Formula	Space group	Case	Method	Remark	Result
Mo(CH3C(CH2)(CH3)N)((CH3)3CN)(N(CH3)2)2 adsorbed on Mo/Si-terminated tetragonal MoSi2(110)	-	-	optB88-vdW//rev-vdW-DF2	the same calculation in rev-vdW-DF2 missed its lab check	formation energy (against Mo(s), CH4(g), NH3(g) and H2(g)) 7.14 eV
attack of HF in water that breaks the Si-Si bond of SiF₃-Si(SiH₃)(GeH₃)₂ (a model cluster for SiGe)	-	3 further explicit waters, etchant at 1 mol/L, associative path	ωB97M-V/C-PCM//B3LYP-D4	this method missed its lab check; in ωB97M-V/SMD it lies below a neighboring minimum, so is no barrier from that side	Gibbs energy of the first transition state relative to the separated reactants (Si-F forms and H transfer, 25 °C) 39.7 kJ/mol
HfC	Fm3̄m	Moᵢ	RPBE on r2SCAN geometries	not checked against measurements	solution energy (against bulk Mo) 9.38 eV
bare bixbyite In2O3(111)	-	O atom (in HO2; bonded to O, and to 2 In of the surface) of reacted H2O2 (split into HO2 (on In) and H (on O)), coverage 0.56 per nm²	r2SCAN on r2SCAN+rVV10 geometries	other products may be lower; less sure, as electrons probably drifted into a level that the hole pulls down	Bader charge of O (with the core hole, counting its charge) -0.33 e; adsorbate's gain of Bader electrons with the core hole (which overstates the charge transfer) 0.44
a-InGaZnO (In:Ga:Zn = 4:1:1)	-	Ga atom (with a share of the trapped electrons; neighbours O at 1.85, 1.86 and 1.94 Å; nearest metal In at 2.70 Å; 1.84 Å from the defect) at an O vacancy holding one H (charge -1; as H on metal; the missing O was bonded to 2 In, 1 Ga and 1 Zn; nearest metals In at 1.7 Å, Ga at 1.8 Å, Zn at 2.3 Å, In at 2.5 Å and Zn at 3.8 Å)	r2SCAN meta-GGA	a learned potential made the glass; metals trap two of the electrons, and in HSE06 such forms are almost never as stable as charge +1	gain of s electrons in the atom's sphere (relative to the same atom without the defect) 0.08
amorphous HfO₂ initially with 6.7 OH per nm², after 1.7 per nm² of the OH were replaced with F	-	recoil ejection of HfF from the surface, kick along the outward normal to the group HfF as a whole, which has 5 Hf-O bonds to the surface and whose Hf lies 3.22 Å below the highest atom, 1.19 nm² cell at 0 K	r2SCAN meta-GGA	a learned potential made the glass	mean length of its Hf-O bonds to the surface (before the kick) 2.12 Å; Hf-F bond length within the group (before the kick) 1.95 Å; total Bader charge of the group (before the kick) 1.92 e; Bader charge of the kicked Hf (before the kick) 2.65 e; mean Bader charge of the O bonded to it (before the kick) -1.31 e
rutile MgF₂	P4₂/mnm	Wᵢ	r2SCAN meta-GGA	-	Bader charge of the W atom (defect charge -2) -1.20 e
Pca2_1 Hf₀.₅Zr₀.₅O₂(001) ferroelectric capacitor with Si-terminated CoSi₂(001) electrodes under short-circuit boundary conditions	-	8 cation planes thick, ordered alloy, fluorite-type CoSi2 strained to fit the film, abrupt single-domain model, polarization counted from cubic fluorite, with 1/2 F added for each outermost cation at its top interface, polarized toward the top interface, at the interface that the polarization points toward	r2SCAN+rVV10	not checked against measurements; the electrode is strained by up to 5.1%	greatest height of the film's O beyond its outermost cations 1.13 Å
zinc-blende AlAs	F4̄3m	nearest-neighbor Zn_Al–V_Al pair, in the lowest form on its migration path	HSE06 hybrid DFT	the pair may not be bound; a rival form or path lies close; not checked against measurements	lowest principal value of the elastic dipole (positive if it expands the crystal) (charge -4, Fermi level at the valence band top) -3.2 eV; middle principal value of the elastic dipole (positive if it expands the crystal) (charge -4, Fermi level at the valence band top) -3.0 eV; highest principal value of the elastic dipole (positive if it expands the crystal) (charge -4, Fermi level at the valence band top) -2.6 eV
Pd_i in amorphous Pd₈₀Si₂₀	-	relaxed from the largest voids, mean over sites	RPBE on r2SCAN geometries	not checked against measurements; a learned potential made the glass; some hops end in hardly any well	solution energy at the easiest hop's saddle (against bulk Pd) 1.27 eV
dissociation of adsorbed SiH₂OC(CH₃)(CHC(CH₃)(O)) into acac* and SiH₂* on Rh(100)	-	acac: acetylacetonate	r2SCAN+rVV10//rev-vdW-DF2	the same calculation in rev-vdW-DF2 missed its lab check; the saddle is mainly another motion than the bond's breaking; a reactant or product has no intact minimum; further bonds break past the saddle	activation barrier from the adsorbed reactant 0.06 eV
Zr	P6₃/mmc	Na diffusion by exchange with a vacancy, on Zr's site, paired with a vacancy of Zr	optB86b-vdW on r2SCAN geometries	not checked against measurements	migration barrier (within the (001) plane) 0.65 eV; upper bound on the migration barrier (in all three dimensions) 0.75 eV; top of the highest hop in which the guest moves (above the lowest guest-vacancy pair) 0.31 eV; solute-vacancy binding energy (positive if they attract) 0.19 eV